[HSE06 on r2SCAN geometries] amorphous indium gallium zinc oxide with an atomic ratio of In:Ga:Zn = 1:4:1, O atom (bonded to 1 In and 2 Ga; 3.45 Å from the defect) at an O vacancy holding one H (charge +1; as H on metal; the missing O was bonded to 1 In, 2 Ga and 1 Zn; nearest metals Ga at 1.8 Å, Zn at 2.1 Å, Ga at 2.3 Å, In at 2.4 Å and Ga at 3.5 Å) (remark: such values missed their lab check; a learned potential made the glass): nuclear quadrupole coupling constant C_Q of ¹⁷O = 5.45 MHz
[RPBE//rev-vdW-DF2] the reaction Ru(hfac)2(CO)2* + H* → Ru(hfac)(CO)2* + Hhfac* on Ru(0001) precovered with 5.0 H per nm², 1.59 nm² cell, Hhfac: hexafluoroacetylacetone (enol), hfac: hexafluoroacetylacetonate (remark: the layer rearranges into a higher form than its reference, and a lower one may exist; the search may have missed a lower arrangement of the layer; DFT didn't follow the whole path; the clean surface's cell may differ in width; the clean surface's value is doubtful): TS energy shift, covered minus clean surface, gas-referenced = -0.42 eV
[DD-PBE0] interstitial molecular N2 in amorphous gallium zinc oxide (Ga:Zn = 1:1), relative to N2 in the gas phase, for E_F at the conduction band minimum (remark: a learned potential made the glass; not checked against measurements; without dispersion): site-to-site standard deviation of the formation energy E_f in the 0 charge state (sites beside voids) = 0.30 eV
[HSE06 + transition-state theory with a kT/h prefactor] •Si≡Si3 defect near the HfSiO4/Si(001) interface, 0.5 Å into the Si from interface 2, the lower (001) face of Si against HfSiO4, total charge +1, reaction: Si-H → bare Si + H in a nearby bond (remark: one path at one site in one model; this method missed its lab check): log10 of the ZPE-corrected reverse rate constant in s⁻¹ at 125 °C = 7.0, log10 of the ZPE-corrected reverse rate constant in s⁻¹ at 400 °C = 9.7